## free-standing (011) slab of polar orthorhombic (Pca21) ZrO$_{2}$ with 12 cation layers, polar axis: c, adsorbates: none
r2SCAN on r2SCAN+rVV10 geometries results
remark: not checked against measurements; it may have no barrier to the lower form; only metastable
electron potential energy in vacuum outside the positive polar surface minus that outside the negative one: -2.30 eV

## m-hafnia, $\mathrm{La_{Hf}}$–$\mathrm{W_{Hf}}$ pair, charge +1, atom: O with 1 W at 1.89 Å and 2 Hf at 2.21 to 2.24 Å, 1.9 Å from the defect
r2SCAN results
ground-state q$_{Bader}$(O): -1.17 e
O Bader charge variation ΔQ with respect to the perfect lattice: 0.12 e

## gas-phase dissociative electron attachment e⁻ + GeH2(NMe2)2 → GeH2(NMe2) + NMe2⁻
CCSD(T)//ωB97X-D3(BJ) results
remark: not checked against measurements
thermochemical reaction threshold ΔE(0 K): 2.59 eV

## CaF2 [Fm-3m], Cd on Ca's site
G₀W₀@r2SCAN + r2SCAN relaxation energies results
remark: the host's gap may be too narrow; not converged with the cell's size; not checked against measurements
trap level E$_{t}$ − E$_{v}$ (0/−2): 9.33 eV

## amorphous SiO2 with 4.1 F per nm², etch step (*O)SiF3 + ClF3(g) → *OClF2 + SiF4(g) (ClF3 breaking the last Si-O back bond; once the site has reacted with 1 HF), at the Si that starts bonded to F at 1.56, F at 1.57, F at 1.57 and O at 1.61 Å, whose 1.61 Å bond breaks, 1.45 nm² cell
HSE06-D3(BJ)//r2SCAN+rVV10 results
remark: one edge is a state of the slab's back; one patch of a glass that a learned potential made; one site of one small amorphous model; the surface is metastable, as it has a lower form
calculated electronic band gap of the thin slab model at the end of the step, including surface states, with any evolved gas removed: 4.52 eV
slab HOMO energy vs. vacuum after reaction, with any gas-phase product removed: -9.49 eV

## aluminium fluoride, struck F lattice atom, α-AlF$_{3}$, recoil atom with 2 Al neighbours, 176 atoms, 0 K, launched along [-0.81 -0.19 1 0.1] at 79° to the nearest bonded neighbour, passing 0.8 Å from the F atom 3.3 Å along the track, one 35.7 eV trajectory
r2SCAN molecular dynamics results
potential energy increase ΔU with respect to the ideal lattice after 30.11 fs: 17.92 eV
potential energy increase ΔU with respect to the ideal lattice after 44.79 fs: 21.86 eV
potential energy increase ΔU with respect to the ideal lattice after 69.43 fs: 23.29 eV
potential energy increase ΔU with respect to the ideal lattice after 103.52 fs: 19.30 eV
potential energy increase ΔU with respect to the ideal lattice after 151.46 fs: 18.16 eV
potential energy increase ΔU with respect to the ideal lattice after 229.11 fs: 15.00 eV

## Mg/Si co-doped rocksalt Al$_{0.75}$Sc$_{0.25}$N with 8.33% Mg and 8.33% Si on the cation sites, σ = 0, single SQS configuration, Al$_{28}$Sc$_{12}$Si$_{4}$Mg$_{4}$N$_{48}$
r2SCAN+rVV10 results
remark: this method missed its lab check
energy difference from the wurtzite phase, E − E$_{wurtzite}$: 195.3 meV per formula unit

## Cl transfer from adsorbed SiCl$_{3}$F to the Si/Ti-terminated C54-TiSi$_{2}$(131) surface (unit cell with a < b < c) to give SiCl$_{2}$F* and Cl*
harmonic transition-state theory on rev-vdW-DF2 results
remark: this method missed its lab check on barriers
log10 of the forward rate constant in s⁻¹ at 200 °C: 10.1
log10 of the forward rate constant in s⁻¹ at 300 °C: 10.5
log10 of the forward rate constant in s⁻¹ at 400 °C: 10.9
log10 of the reverse reaction rate per site in s⁻¹ at unit coverages and 300 °C: -11.3
log10 of the reactive sticking coefficient at 300 °C: -0.2

## tungsten carbide [P$\bar{6}$m2], isostructural with WC, [1$\bar{1}$00] shear on (0001), isotropic pressure held at 8 GPa, remaining stresses relaxed, stress and strain in excess of their hydrostatic values
r2SCAN results
enthalpy per atom relative to the unsheared state at a shear strain of 15.7%: 232.6 meV per atom
enthalpy per atom relative to the unsheared state at a shear strain of 17.5%: 277.1 meV per atom
enthalpy per atom relative to the unsheared state at a shear strain of 21%: 355.9 meV per atom

## aluminium phosphide [F$\bar{4}$3m], under uniaxial tension along [110], all other stress components relaxed
r2SCAN results
σ$_{true}$ (tension, ε = 1%): 1.34 GPa
σ$_{true}$ (tension, ε = 2.5%): 3.27 GPa
σ$_{true}$ (tension, ε = 5%): 6.21 GPa
σ$_{true}$ (tension, ε = 7.5%): 8.83 GPa
σ$_{true}$ (tension, ε = 10%): 11.1 GPa
σ$_{true}$ (tension, ε = 12.5%): 13.1 GPa

## amorphous In-Ga-Zn oxide (In:Ga:Zn = 3:2:1), In atom (bonded to 5 O; to 6 O without the defect; 2.49 Å from the defect) at an O vacancy holding one H (charge +1; as H on metal; the missing O was bonded to 2 In and 2 Ga; nearest metals Ga at 1.8 Å, Ga at 2.1 Å, In at 2.5 Å, In at 2.6 Å and In at 3.6 Å)
HSE06 on r2SCAN geometries results
remark: such values missed their lab check, which had only other elements; a learned potential made the glass
¹¹⁵In nuclear quadrupole coupling constant (C_Q): -250 MHz

## β-Si$_{3}$N$_{4}$(0001) (clean, reconstructed surface), one impact of a neutral 25 eV H atom, target at 0 K, bombarded at normal incidence, line of incidence 1.78 Å from N (0.8 Å below the surface) and 0.46 Å from Si (1.9 Å below), depth zero at the highest host atom, negative on the vacuum side
r2SCAN molecular dynamics results
remark: one trajectory, not a mean
instantaneous projectile kinetic energy (t = 5.2 fs): 15.53 eV
instantaneous projectile kinetic energy (t = 6.2 fs): 20.88 eV
instantaneous projectile kinetic energy (t = 10.2 fs): 20.93 eV
instantaneous projectile kinetic energy (t = 15.2 fs): 21.98 eV
instantaneous projectile kinetic energy (t = 20 fs): 22.86 eV
instantaneous projectile kinetic energy (t = 23.8 fs): 22.92 eV

## pristine cobalt (0001) substrate, C atom (bonded to 4 C) of intact adsorbed tBuCOOH, at a coverage of 1.19/nm²
PBEsol ΔSCF on r2SCAN+rVV10 geometries results
remark: not checked against measurements; the hole is probably overscreened in this small cell; a charge-transfer final state, so the main line may lie higher
core-level C 1s binding-energy shift (relative to C bonded to 4 C in gaseous tBuCOOH, after adding the adsorbate-free surface's work function): -0.19 eV

## Gd-doped polar orthorhombic Hf$_{0.5}$Zr$_{0.5}$O$_{2}$ (Pca2₁) with Gd on 12.5% of cation sites and charge-compensating vacancies on 3.12% of O sites, biaxially strained (+2%) (001) film, single Hf$_{14}$Zr$_{14}$Gd$_{4}$O$_{62}$ SQS, coherent polarization reversal, O-crossing path through Pbcm (cation planes traversed)
r2SCAN+rVV10 results
remark: not checked against measurements
switching barrier E$_{b}$: 168.8 meV per formula unit
energy of the polarization-reversed state with respect to the starting state, for a fixed dopant arrangement: 27.1 meV per formula unit
c-axis spontaneous polarization, half the polarization change on switching: 69.6 μC/cm2

## amorphous indium zinc oxide with an atomic In:Zn ratio of 1:5, In atom (bonded to 5 O and 1 H; to 6 O without the defect; 2.21 Å from the defect) at an O vacancy holding one H (charge +1; as H on metal; the missing O was bonded to 2 In and 2 Zn; nearest metals Zn at 1.9 Å, In at 2.2 Å, In at 2.4 Å, Zn at 2.7 Å and Zn at 3.6 Å)
r2SCAN results
remark: such values missed their lab check, which had only other elements; a learned potential made the glass
¹¹⁵In nuclear quadrupole coupling constant (C_Q): -298 MHz
EFG asymmetry parameter η: 0.77

## bare TiN(100), C atom (in CH3Al; bonded to 3 H and Al, and to Ti of the surface) of the adsorbed product of the step AlMe2* → AlMe* + Me* (earlier: AlMe3 monomer dissociates at its bond to Me), coverage 0.86 per nm²
r2SCAN+rVV10 results
remark: the program warned about the relaxation's electronic state; the product may have lower forms
smallest bonded C–H distance: 1.09 angstrom
longest C–H bond length: 1.10 angstrom
C–Al bond length: 2.03 angstrom
C(adsorbate)-Ti(surface) bond distance: 2.65 angstrom
z coordinate relative to the highest non-hydrogen atom of the slab without adsorbate: 2.5 angstrom

## the reaction SiCl3CH3* → SiCl2CH3* + Cl* on Mo/Si-terminated tetragonal MoSi2(110)
optB88-vdW//rev-vdW-DF2 results
remark: not checked against measurements
ΔE of reaction with adsorbates at infinite separation: -0.31 eV

## HfSiO4 [I41/amd], B on Si's site next to N on O's site, in its lowest form at each charge
DD-r2SCAN results
remark: the pair may not be bound; not checked against measurements
trap level E$_{t}$ − E$_{v}$ (−1/−2): 4.47 eV
pressure derivative of the (-1/-2) level position above the valence-band maximum: 12 meV/GPa
∂(E$_{CBM}$ − ε(-1/-2))/∂P: 12 meV/GPa

## monoclinic gallium(III) oxide, $\mathrm{Ti_{Ga}}$, Ga site in a shell of 6 O, mean radius 2.00 Å, charge states +1 and 0 with net moments of 0 μB and 1 μB respectively
r2SCAN results
remark: this method missed its lab check
trap level E$_{t}$ − E$_{v}$ (+1/0): 2.98 eV
trap depth E$_{c}$ − E$_{t}$ (+1/0): 0.05 eV

## amorphous 5:1:6 indium-gallium-zinc oxide, In atom (bonded to 6 O; 2.87 Å from the defect) at interstitial H (charge +1; as a hydroxyl; nearest metals Zn at 2.4 Å, Zn at 2.4 Å, In at 2.6 Å, Ga at 2.7 Å and In at 2.9 Å)
r2SCAN results
remark: not checked against measurements; a learned potential made the glass; without the cell's charged background, about 0.2 eV higher per unit of positive charge; with the core hole its sign may differ
initial-state In 1s binding energy relative to the average for indium in the defect-free film: 0.25 eV
In 1s binding energy shift in the initial-state approximation, relative to the same atom without the defect: 0.06 eV

## aluminum nitride, $\mathrm{W_{Al}}$, charge +2, spin 1/2, about Cs symmetry, nucleus: N with 1 W at 1.94 Å and 3 Al at 1.94 to 1.95 Å, 1.94 Å from the atom with the most spin
HSE06 results
¹⁴N HFC principal value A$_{ii}$ (lowest in magnitude): -5.02 MHz
¹⁴N principal hyperfine coupling constant (middle by magnitude): -5.09 MHz
A(¹⁴N) principal value (largest in magnitude): 5.63 MHz
core contribution to A$_{iso}$(¹⁴N): -2.15 MHz

## CH$_{3}$NCH$_{2}$* → CH$_{3}$NCH* + H* on Al/Ru-terminated RuAl(110)
r2SCAN+rVV10//rev-vdW-DF2 results
remark: the same calculation in rev-vdW-DF2 missed its lab check; the slab's lower magnetic state isn't used
energy barrier for the surface reaction from the adsorbed initial state: 0.01 eV
transition-state energy referenced to the vapor-phase reactant: -2.14 eV

## (2×1) phase of H-covered Si(001), band of the Si-B stretch of BH2 bonded to two Si (mixed with the wag of BH2 bonded to two Si; the higher in wavenumber of 2 such; one mode per cell) at the reacting site after the step BH3(g) + H* → BH2* + H2(g) (at a surface Si atom), 2.4 nm² surface cell
rev-vdW-DF2 results
remark: other bonds also changed, which the equation doesn't show; the product may have lower forms
vibrational frequency in the harmonic approximation: 655 cm^-1

## amorphous In-Zn oxide (In:Zn = 1:2), O atom (bonded to 1 In and 4 Zn at 2.01 to 2.29 Å), defect-free, quenched sample 6
LAK on r2SCAN geometries results
remark: such values missed their lab check; a learned potential made the glass
C_Q (e²qQ/h) of ¹⁷O: 1.44 MHz